gaseous AlMe2(SiMe3)⁺, doublet, cation of: dimethyl(trimethylsilyl)aluminium | ωB97X-D3(BJ) | Hirshfeld charge on Al: 0.65 e | stockholder (Hirshfeld) charge on each methyl ligand: -0.06 e | Hirshfeld charge on the trimethylsilyl ligand: 0.48 e | spin population (Hirshfeld) of the aluminum atom: 0.27 | Hirshfeld spin population on each methyl ligand: 0.07 | Hirshfeld spin population on the trimethylsilyl ligand: 0.58
gaseous AlS, name: aluminium monosulfide | ωB97X-D3(BJ) | Hirshfeld charge on Al: 0.40 e | Hirshfeld charge on S: -0.40 e | spin population (Hirshfeld) of the aluminum atom: 0.69 | spin population (Hirshfeld) of the sulfur atom: 0.31
gaseous AlF3(NHMe2)⁻, doublet, in loosely held pieces, anion of: (dimethylamine)trifluoroaluminium | ωB97X-D3(BJ) (remark: the ion is at best metastable) | Hirshfeld charge on Al: 0.19 e | lowest F Hirshfeld atomic charge: -0.38 e | maximum Hirshfeld partial charge among the F atoms: -0.35 e | spin population (Hirshfeld) of the aluminum atom: 0.86 | min. Hirshfeld spin on one F atom: 0.04 | highest Hirshfeld atomic spin density on any F atom: 0.05
gaseous Al(NMe2)3, name: tris(dimethylamido)aluminium | ωB97X-D3(BJ) | Hirshfeld charge on Al: 0.58 e | Hirshfeld charge on each NMe2 ligand: -0.19 e
gaseous AlF2(NH2)⁺, doublet, cation of: amidodifluoroaluminium | ωB97X-D3(BJ) | Hirshfeld charge on Al: 1.00 e | Hirshfeld charge q(F) per atom: -0.24 e | q_Hirshfeld(NH2 ligand): 0.48 e | spin population (Hirshfeld) of the aluminum atom: 0.06 | integrated spin density on each F atom (Hirshfeld partitioning): 0.00 | spin population of the amido fragment from Hirshfeld analysis: 0.94
gaseous AlH(NMe2)⁻, singlet, anion of: (dimethylamido)hydridoaluminium | ωB97X-D3(BJ) | Hirshfeld charge on Al: -0.27 e | Hirshfeld charge of the lone H atom attached to the central Al atom: -0.26 e | NMe₂ fragment Hirshfeld charge: -0.47 e
gaseous AlMe2(SiH3), name: dimethyl(silyl)aluminium | ωB97X-D3(BJ) | Hirshfeld charge on Al: 0.51 e | stockholder (Hirshfeld) charge on each methyl ligand: -0.18 e | Hirshfeld charge of the silyl group: -0.14 e
gaseous AlMe2⁺, singlet, cation of: dimethylaluminium | ωB97X-D3(BJ) | Hirshfeld charge on Al: 0.97 e | stockholder (Hirshfeld) charge on each methyl ligand: 0.02 e
gaseous AlBr2⁺, singlet, cation of: aluminium dibromide | ωB97X-D3(BJ) | Hirshfeld charge on Al: 0.83 e | Hirshfeld charge q(Br) per atom: 0.08 e
gaseous AlMe2(NMe3)⁻, singlet, anion of: dimethyl(trimethylamine)aluminium | ωB97X-D3(BJ) | Hirshfeld charge on Al: -0.22 e | stockholder (Hirshfeld) charge on each methyl ligand: -0.39 e | Hirshfeld charge on the trimethylamine ligand: 0.01 e
gaseous AlBr3(C2H4)⁻, doublet, anion of: tribromo(ethylene)aluminium | ωB97X-D3(BJ) | Hirshfeld charge on Al: 0.31 e | Hirshfeld charge q(Br) per atom: -0.33 e | q_Hirshfeld(C2H4): -0.35 e | spin population (Hirshfeld) of the aluminum atom: 0.07 | integrated spin density on each Br atom (Hirshfeld partitioning): 0.02 | Hirshfeld spin population on the ethylene ligand: 0.90
gaseous AlF(OH)2⁺, doublet, cation of: fluorodihydroxoaluminium | ωB97X-D3(BJ) | Hirshfeld charge on Al: 1.03 e | Hirshfeld charge on F: -0.23 e | Hirshfeld (stockholder) charge on each hydroxo group: 0.10 e | spin population (Hirshfeld) of the aluminum atom: 0.01 | spin population (Hirshfeld) of the fluorine atom: 0.00 | integrated spin density per hydroxyl ligand (Hirshfeld partitioning): 0.50
gaseous AlMePh⁺, singlet, cation of: methyl(phenyl)aluminium | ωB97X-D3(BJ) | Hirshfeld charge on Al: 0.91 e | sum of Hirshfeld atomic charges over the CH3 ligand: 0.01 e | Hirshfeld charge on the phenyl ligand: 0.09 e
gaseous AlPhCl⁺, singlet, cation of: chloro(phenyl)aluminium | ωB97X-D3(BJ) | Hirshfeld charge on Al: 0.89 e | Hirshfeld charge on the phenyl ligand: 0.15 e | Hirshfeld charge on Cl: -0.04 e
gaseous AlMe2(nPr)⁺, doublet, cation of: dimethyl(propyl)aluminium | ωB97X-D3(BJ) | Hirshfeld charge on Al: 0.65 e | stockholder (Hirshfeld) charge on each methyl ligand: -0.06 e | Hirshfeld charge on the propyl ligand: 0.48 e | spin population (Hirshfeld) of the aluminum atom: 0.13 | Hirshfeld spin population on each methyl ligand: 0.05 | Hirshfeld spin population on the propyl ligand: 0.77
gaseous AlMe(SH)⁺, singlet, cation of: methyl(sulfanyl)aluminium | ωB97X-D3(BJ) | Hirshfeld charge on Al: 0.88 e | sum of Hirshfeld atomic charges over the CH3 ligand: 0.04 e | net charge on the sulfhydryl group from Hirshfeld population analysis: 0.08 e
gaseous AlFCl2⁺, doublet, cation of: dichlorofluoroaluminium | ωB97X-D3(BJ) | Hirshfeld charge on Al: 0.88 e | Hirshfeld charge on F: -0.22 e | Hirshfeld charge q(Cl) per atom: 0.17 e | spin population (Hirshfeld) of the aluminum atom: 0.01 | spin population (Hirshfeld) of the fluorine atom: 0.00 | integrated spin density on each Cl atom (Hirshfeld partitioning): 0.50
gaseous AlCl(OEt), name: chloro(ethoxo)aluminium | ωB97X-D3(BJ) | Hirshfeld charge on Al: 0.47 e | Hirshfeld charge on Cl: -0.22 e | Hirshfeld charge of the OEt ligand: -0.24 e | spin population (Hirshfeld) of the aluminum atom: 0.84 | spin population (Hirshfeld) of the chlorine atom: 0.10 | Hirshfeld spin population ρs(OEt): 0.06
gaseous Al(SiH3)Cl⁺, singlet, cation of: chloro(silyl)aluminium | ωB97X-D3(BJ) | Hirshfeld charge on Al: 0.76 e | Hirshfeld charge of the silyl group: 0.28 e | Hirshfeld charge on Cl: -0.05 e
gaseous AlCl3(CO)⁻, doublet, anion of: carbonyltrichloroaluminium | ωB97X-D3(BJ) | Hirshfeld charge on Al: 0.35 e | Hirshfeld charge q(Cl) per atom: -0.32 e | Hirshfeld charge on the CO ligand: -0.38 e | spin population (Hirshfeld) of the aluminum atom: 0.14 | integrated spin density on each Cl atom (Hirshfeld partitioning): 0.01 | Hirshfeld fragment spin population ρ_spin of the carbonyl ligand: 0.82
gaseous Al(O2CH)3⁺, doublet, rearranged, cation of: tris(formato)aluminium | ωB97X-D3(BJ) | Hirshfeld charge on Al: 0.67 e | spin population (Hirshfeld) of the aluminum atom: 0.00
gaseous AlCl2(dmae)⁻, doublet, anion of: dichloro(2-dimethylaminoethoxo)aluminium | ωB97X-D3(BJ) (remark: the ion is at best metastable) | Hirshfeld charge on Al: 0.17 e | lowest Cl Hirshfeld atomic charge: -0.41 e | maximum Hirshfeld partial charge among the Cl atoms: -0.36 e | Hirshfeld charge on the 2-dimethylaminoethoxo ligand: -0.40 e | spin population (Hirshfeld) of the aluminum atom: 0.66 | min. Hirshfeld spin on one Cl atom: 0.06
gaseous AlEtCl2, name: dichloro(ethyl)aluminium | ωB97X-D3(BJ) | Hirshfeld charge on Al: 0.55 e | Hirshfeld fragment charge of C2H5: -0.14 e | Hirshfeld charge q(Cl) per atom: -0.20 e
gaseous AlHI⁻, singlet, anion of: hydridoiodoaluminium | ωB97X-D3(BJ) | Hirshfeld charge on Al: -0.25 e | Hirshfeld charge on H: -0.27 e | Hirshfeld charge on I: -0.49 e
gaseous Al(OMe), name: methoxoaluminium | ωB97X-D3(BJ) | Hirshfeld charge on Al: 0.25 e | Hirshfeld (stockholder) charge of coordinated methoxide: -0.25 e
gaseous Al(OH)3⁺, doublet, cation of: trihydroxoaluminium | ωB97X-D3(BJ) | Hirshfeld charge on Al: 0.96 e | lowest Hirshfeld charge on a single hydroxo ligand: -0.13 e | highest Hirshfeld charge on an OH ligand: 0.09 e | spin population (Hirshfeld) of the aluminum atom: 0.01 | minimum Hirshfeld spin population ρs of an individual OH ligand: 0.00 | highest Hirshfeld spin population of any OH ligand: 0.51
gaseous AlF⁺, doublet, cation of: aluminium monofluoride | ωB97X-D3(BJ) | Hirshfeld charge on Al: 1.21 e | Hirshfeld charge on F: -0.21 e | spin population (Hirshfeld) of the aluminum atom: 0.93 | spin population (Hirshfeld) of the fluorine atom: 0.07
gaseous AlH(OMe)2, name: hydridodimethoxoaluminium | ωB97X-D3(BJ) | Hirshfeld charge on Al: 0.65 e | Hirshfeld charge of the lone H atom attached to the central Al atom: -0.14 e | q_Hirshfeld per OCH₃ ligand: -0.25 e
gaseous Al(acac)⁺, doublet, cation of: (acetylacetonato)aluminium | ωB97X-D3(BJ) | Hirshfeld charge on Al: 0.77 e | stockholder (Hirshfeld) charge of the coordinated acetylacetonate: 0.23 e | spin population (Hirshfeld) of the aluminum atom: 0.90 | Hirshfeld spin population on the acetylacetonato ligand: 0.10